DFT results

We ran r²SCAN on Gd,F-codoped polar orthorhombic ZrO2 (Pca2₁) with Gd on 3.12% of cation sites and F on 1.56% of anion sites (zero pressure, single Zr31GdO63F SQS realization, uniform (no nucleation or domain walls) switching through the tetragonal phase) (remark: the same calculation in r2SCAN+rVV10 missed its lab check; real films switch at far lower fields) and found that its intrinsic coercive field from the path's steepest slope (forward) is 9.7 MV/cm and its intrinsic coercive field from the path's steepest slope (backward) is 9.7 MV/cm.